1. the reaction TaI5* → TaI4* + I* on Si-terminated TaSi2(10-12) precovered with 3.9 N(CH3)2 per nm², 1.53 nm² cell: rev-vdW-DF2 (remark: this method missed its lab check on clean surfaces' barriers; an adsorbed state may be short-lived; it may split as it lands; the surface itself rearranges) barrier height from the adsorbed reactant to the transition state 0.47 eV
2. amorphous oxide with a metal composition of In:Ga:Zn = 4:1:1, In atom (bonded to 5 O; to 6 O without the defect; 2.76 Å from the defect) at an O vacancy holding one H (charge +1; as H on metal; the missing O was bonded to 4 In; nearest metals In at 2.1 Å, In at 2.2 Å, In at 2.3 Å, In at 2.8 Å and In at 3.8 Å): LAK on r2SCAN geometries (remark: such values missed their lab check, which had only other elements; a learned potential made the glass) ¹¹⁵In NMR quadrupolar coupling parameter C_Q -188 MHz
3. In-substituted m-phase ZrO2 (P21/c) with an In cation fraction of 6.25% and a compensating O-vacancy fraction of 1.56%, epitaxially strained to the (001) plane of the polar phase at -2% biaxial strain, in its own lowest-energy orientation, single Zr30In2O63 SQS: HSE06 on r2SCAN+rVV10 geometries (remark: not checked against measurements) HOMO offset relative to the polar Pca2_1 film, with levels aligned at the anions -0.14 eV, CBM relative to the polar Pca21 film's CBM, anion-aligned -0.15 eV
4. bare (111)-oriented palladium surface, surface Pd atom (bonded to 9 Pd, and to Mo of the adsorbate; level with the adsorbate-free surface's top heavy atom; one of 2 alike) beside the adsorbed product of the step MoCl5 → MoCl4* + Cl*, surface coverage 0.95 nm⁻²: r2SCAN+rVV10 (remark: may be in another magnetic state; the product may have lower forms) smallest bond length d(Pd–Pd) 2.73 angstrom, d_max(Pd–Pd) 2.83 angstrom, d(Pd–Mo_ads) 3.24 angstrom
5. amorphous oxide with a metal composition of In:Ga:Zn = 2:1:3, In atom (bonded to 5 O; to 6 O without the defect; 2.62 Å from the defect) at an O vacancy (charge +2; the missing O was bonded to 1 In, 1 Ga and 2 Zn; nearest metals Zn at 2.2 Å, Ga at 2.3 Å, Zn at 2.4 Å, In at 2.6 Å and Zn at 3.4 Å): LAK on r2SCAN geometries (remark: such values missed their lab check, which had only other elements; a learned potential made the glass) ¹¹⁵In NMR quadrupolar coupling parameter C_Q 189 MHz
6. H interstitial in amorphous In-Ta-O (In:Ta = 5:1), site mean: HSE06 (relaxed in HSE06) (remark: a learned potential made the glass; probably too shallow; leaves out levels buried in the valence band, so may be too shallow) filled Kohn-Sham level of H relative to the conduction band minimum, charge -1 -2.33 eV
7. vacuum-separated ZrO2 (101) slab containing 8 cation planes and constructed from the non-centrosymmetric orthorhombic structure (space group Pca2_1), bulk P along [001], HF surface density of 1 per 37 Å² on each of the two faces: r2SCAN+rVV10 (remark: not checked against measurements; it may have no barrier to the lower form; only metastable) interlayer spacing between cation layers 7 and 8 (numbered from the positively polarized surface) 1.691 angstrom
8. cubic diamond (carbon), beryllium-vacancy pair (Be_C–V_C), charge -3, spin 1/2, about Cs symmetry, nucleus: Be with 3 C at 1.78 to 1.82 Å, part of the defect, 2.2 Å from the atom with the most spin: PBEsol on HSE06 geometries (remark: not a gapped ground state in this method) A_iso(⁹Be) 3.80 MHz, axial component b of the beryllium-9 hyperfine tensor (A∥ = A_iso + 2b) 0.48 MHz, CQ(⁹Be) 0.39 MHz, N↑ − N↓ in the atom's Voronoi cell 0.011 electrons
9. wurtzite zinc(II) oxide, vanadium-for-zinc substitution, charge +1, spin 1, about C3v symmetry, nucleus: Zn with 4 O at 1.95 to 2.04 Å, 3.22 Å from the atom with the most spin, mean of 3 alike: r2SCAN on HSE06 geometries (remark: the isotropic part lacks core polarization) a_iso(⁶⁷Zn) 3.53 MHz, axial component (A∥ − A_iso)/2 of the ⁶⁷Zn hyperfine tensor 0.21 MHz
10. pseudomorphic Si0.75Ge0.25 on Si(001), Si atom (bonded to 3 Si at 2.35 Å and 1 Ge at 2.39 Å; 2.4 Å from the defect's centre; 7.6 Å into the Si0.75Ge0.25 from the other interface) at interstitial H (charge -1; 7.8 Å into the Si0.75Ge0.25 from the interface) in a stack: DFT-HSE06 (remark: one small model of the interface) Si IAO charge (ground state) 0.05 e
11. zinc-blende SiGe (F-43m), interstitial W, an ordered alloy, charge +1, spin 1/2, about C3v symmetry, nucleus: W with 4 Si at 2.44 to 2.52 Å and 6 Ge at 2.79 to 2.87 Å, part of the defect and with the most spin: PBEsol on HSE06 geometries (remark: transition-metal guests' couplings missed their lab check; sensitive to the k-mesh; rough, as it's sensitive to the k-mesh; the orbital term is left out, and may be large; the isotropic part lacks core polarization) anisotropic ¹⁸³W hyperfine coupling constant b (A∥ = a + 2b) 3.54 MHz
12. AlOs (Pm-3m, no. 221), free-standing 0.8 nm diameter [110] nanowire, modeled as a periodic Al8Os8 cell of 16 atoms: DFT-r2SCAN (remark: partly reconstructed from the ideal cut; magnetic here, unlike the bulk, perhaps spuriously) mean relative bond-length change Δd/d0 on relaxing the ideal bulk-truncated structure 0.2 %, max. NW cross-sectional width (nucleus to nucleus) 7.9 angstrom
13. reaction Ti(N(CH3)2)Cl2* → Ti(N(CH3)2)Cl* + Cl* on Si/Ti-terminated Ti5Si3(0001): harmonic transition-state theory on RPBE//rev-vdW-DF2 (remark: the program warned about an electronic state) log10(kf/s⁻¹) at 200 °C 7.0, log10(kf/s⁻¹) at 300 °C 7.9, log10(kf/s⁻¹) at 400 °C 8.6, log10 of the backward rate constant in site⁻¹ s⁻¹ at 300 °C and unit coverages 5.4
14. HI adsorbed on (0001)-oriented Ru precovered with ethylbenzene at 1.3 × 10¹⁴ molecules/cm², 1.59 nm² cell, PhEt: ethylbenzene: r2SCAN+rVV10//rev-vdW-DF2 (remark: the same calculation in rev-vdW-DF2 missed its lab check on clean surfaces; an adsorbed state may be short-lived; the clean surface's cell may differ in width) change in adsorption energy relative to the clean surface (positive = weaker binding) 0.00 eV
15. a single Zn adatom at a B step (with a triangular microfacet) of Zn(0001): DFT-PBEsol (remark: the same calculation in r2SCAN+rVV10 missed its lab check on barriers) Ea for hopping on the upper terrace 0.029 eV, migration barrier along the step bottom, by hopping 0.279 eV, barrier for adatom descent by rolling over the step edge, from the upper-edge site 0.010 eV, additional step-edge barrier for hopping down, taken as descent saddle energy minus terrace saddle energy -0.047 eV, step-edge exchange barrier for downward transport, referenced to the adatom at the upper edge 0.044 eV, ES barrier for descent by exchange, E_saddle(step) − E_saddle(terrace) -0.013 eV
16. Mn adatom on a free-standing 1T-SnS2 monolayer containing a single top-layer S vacancy: HSE06+rVV10 on r2SCAN+rVV10 geometries (remark: not checked against measurements; may not be converged; a trap on the path costs more to leave; from below, a trap on the path costs more to leave; assumes that the spin changes freely) activation energy for passing through the sheet from above, starting from the landing site 1.30 eV, ΔE‡ for upward passage through the sheet, relative to the landing site on the lower face 1.70 eV
17. freestanding (100)-oriented tetragonal Hf0.5Zr0.5O2 (P42/nmc) thin film with a thickness of 8 cation layers, Miller indices for a 3.6 × 3.6 × 5.2 Å cell, alternating Hf and Zr planes, 1 × (3 O → 2 N) per face per 37 Å² cell: r2SCAN on r2SCAN+rVV10 geometries (remark: not checked against measurements; it may have no barrier to the lower form; only metastable) γ_surf (mean of both faces, relative to the crystal and free NH3 and H2O at 0 K) 3.56 J/m2, ΔE vs. bulk m-phase (P21/c) and free NH3 and H2O at 0 K 1142.9 meV per cation, vacuum-level difference ΔE_vac between the two sides (absolute value) 0.23 eV
18. bixbyite indium sesquioxide (Ia-3, no. 206), vacancy-fluorine pair (V_In–F_i), In site with 6 O ligands, mean bond length 2.19 Å, net spin moment 1 μB when the charge is -1 and 0 μB when it is -2: HISS (remark: one charge is never the lowest (negative U); the same atoms are lower as another defect; it has rearranged away from the named sites) configuration-coordinate difference ΔQ between the q = -1 and q = -2 equilibrium geometries 13.70 amu^½ Å, maximum atomic displacement between charge states -1 and -2 2.18 angstrom
19. the reaction Si2Cl6* → SiCl2SiCl3* + Cl* on Co/Si-terminated CoSi(100) precovered with 1.3 iPr-amd per nm², 1.56 nm² cell, iPr-amd: N,N'-diisopropylacetamidinate: optB88-vdW//rev-vdW-DF2 (remark: the same calculation in rev-vdW-DF2 missed its lab check on clean surfaces' barriers) barrier height from the adsorbed reactant to the transition state 0.04 eV, apparent activation energy relative to the gas-phase reactant -1.52 eV
20. Q³ α-cristobalite SiO2(101) surface (4.9 SiOH nm⁻²), band of the antisymmetric deformation of CH3 bonded to Si (4 modes per cell) at the reacting site after the step O-H* + SiMe3(OMe) → O-SiMe2(OMe)* + CH4, 1.6 nm² supercell: DFT-PBEsol (remark: not checked against measurements; the product may have lower forms) infrared intensity I⊥ (per cell, field perpendicular to the surface plane) 7.1 km/mol
21. β-Si3N4(0001) (NH2: 6.0 nm⁻², NH: 6.0 nm⁻²), band of the symmetric stretch of H bonded to two B (one mode per cell) at the reacting site after the step N-H* + B2H6 → N-B2H5* + H2, 1.5 nm² supercell: DFT-PBEsol (remark: not checked against measurements; the product may have lower forms) infrared intensity I⊥ (per cell, field perpendicular to the surface plane) 5.1 km/mol
22. clean TiN(100) surface, ordered monolayer of the sulfonic acid C8H18O3S (R-SO3H → RSO3* + ½ H2, R = octyl), 3.2 molecules per square nanometre, with 2 in the computational cell: rev-vdW-DF2 (remark: this kind of calculation missed its lab check) film thickness from the topmost atom of the uncoated substrate to the topmost atom of the monolayer, ignoring hydrogen 8.6 angstrom
23. amorphous InGaZnO4 with 6.9 OH per nm², band of the bend of OH bonded to In and Zn (the lower in wavenumber of 2 such; one mode per cell) at the reacting site before the step O-H* + O-SiH2(NHtBu)* → (O)2SiH2* + tBuNH2 (earlier: SiH2(NHtBu)2 binds at O-H and loses NHtBu as tBuNH2), 1.2 nm² cell: DFT-PBEsol (remark: such values missed their lab check in r2SCAN+rVV10; one small patch, and a learned potential made the glass; less sure, as it couples to atoms that were held) harmonic wavenumber 700 cm⁻¹
24. clean AlN(10-10) surface, ordered monolayer of the alcohol C12H26O (R-OH → RO* + H*, R = dodecyl, H* on a surface anion), 2.59 molecules per square nanometre, with 2 in the computational cell: optB88-vdW on rev-vdW-DF2 geometries (remark: not checked against measurements) monolayer formation energy per molecule from the uncoated substrate and the vapor (negative values favorable) -4.52 eV
25. the gas-phase reaction CH2CCHNH2 → CHCCHNH + H2: optB88-vdW//PBE0-D3(BJ) (remark: not checked against measurements) reaction enthalpy at 298 K 118.1 kJ/mol
26. AlPd (P2_13, no. 198), Pd-Al divacancy: DFT-r2SCAN (remark: not checked against measurements; the path runs obliquely to this direction) migration volume -0.2 Å3, ν0 (Vineyard) 18 THz, magnitude of the imaginary frequency at the saddle point 2.9 THz
27. 2H-MoTe2 (P63/mmc), interstitial Co, in the growth that favours it most, with chemical potentials relative to the elements of 0 eV for Co: r2SCAN+rVV10 with HSE06 band edges (remark: a lower state may be missing; not checked against measurements) formation energy E_f of the defect with charge +3 for a Fermi level at the top of the valence band 1.63 eV, formation energy E_f of the defect with charge +1 for a Fermi level at the top of the valence band 1.04 eV, formation energy E_f of the defect with charge 0 for a Fermi level at the top of the valence band 1.43 eV, formation energy E_f of the defect with charge -1 for a Fermi level at the top of the valence band 2.24 eV, formation energy for EF in the middle of the band gap 1.43 eV
28. bare Ta(110), surface Ta atom (bonded to 14 Ta, and to N of the adsorbate; 2.2 Å below the adsorbate-free surface's top heavy atom) beside reacted NO (split into N (on Ta) and O (on Ta)), coverage 0.81 per nm²: PBEsol ΔSCF on r2SCAN+rVV10 geometries (remark: other products may be lower) binding energy of the Ta 4f7/2 photoemission line (zero at the Fermi level, calibrated using one measured line) 21.98 eV, XPS chemical shift of Ta 4f7/2 from the substrate component 0.41 eV
29. gaseous GeEt3, name: triethylgermanium: G0W0@ωB97X-D3(BJ)//ωB97X-D3(BJ) (remark: not checked against measurements) ionisation energy of occupied level 1, counted from the highest, degenerate levels grouped 7.3 eV, ionisation energy of occupied level 2, counted from the highest, degenerate levels grouped 9.7 eV, ionisation energy of occupied level 3, counted from the highest, degenerate levels grouped 10.0 eV, ionisation energy of occupied level 4, counted from the highest, degenerate levels grouped 12.3 eV, ionisation energy of occupied level 5, counted from the highest, degenerate levels grouped 12.6 eV, ionisation energy of occupied level 6, counted from the highest, degenerate levels grouped 12.8 eV
30. amorphous HfO2 surface with 6.7 OH groups per square nanometer, reaction O-AlMeCl* + H2O → O-AlCl(OH)* + CH4 (co-reactant's ligand exchange; following O-H* + AlMe2Cl → O-AlMeCl* + CH4; the grafted Al is bonded to one O and one OH of the surface), 1.19 nm² surface cell: r2SCAN+rVV10 (remark: one patch of a glass that a learned potential made) TS bond length of the new H-C bond 1.31 angstrom, TS bond length of the new Al-O bond 2.67 angstrom, saddle-point distance R(O···H) of the bond broken in the reaction 1.33 angstrom, saddle-point distance R(Al···C) of the bond broken in the reaction 2.10 angstrom, imaginary wavenumber of the transition state (lower limit) 797 cm⁻¹
31. gaseous Sb(OH)(OiPr)2, name: hydroxodiisopropoxoantimony: G0W0@ωB97X-D3(BJ)//ωB97X-D3(BJ) (remark: not checked against measurements) ionisation energy of occupied level 14, counted from the highest, degenerate levels grouped 15.5 eV, ionisation energy of occupied level 15, counted from the highest, degenerate levels grouped 16.4 eV, ionisation energy of occupied level 16, counted from the highest, degenerate levels grouped 16.7 eV, ionisation energy of occupied level 17, counted from the highest, degenerate levels grouped 18.4 eV, ionisation energy of occupied level 18, counted from the highest, degenerate levels grouped 19.3 eV, ionisation energy of occupied level 19, counted from the highest, degenerate levels grouped 19.6 eV
32. amorphous oxide with a metal composition of In:Ga:Zn = 1:1:2, Ga atom (bonded to 4 O; 3.29 Å from the defect) at an O vacancy (charge 0; the missing O was bonded to 2 In and 2 Zn; nearest metals Zn at 1.6 Å, In at 1.9 Å, In at 2.4 Å, Zn at 2.6 Å and Ga at 3.3 Å): DFT-r2SCAN (remark: not checked against measurements; a learned potential made the glass; with the core hole its sign may differ) initial-state Ga 1s core-level shift (CLS) from the mean Ga binding energy in the defect-free film -0.11 eV, change in the atom's initial-state Ga 1s binding energy on introducing the defect -0.03 eV